First-principles data

InTi2N MAX phase, +1.6% biaxial strain in the (10-10) plane; r²SCAN-L; density of states N(E) averaged over approximately EF ± 0.2 eV 0.565 states/eV per atom
Ge6SSe4Te (space group #8); r²SCAN; heat of formation -0.14 eV atom⁻¹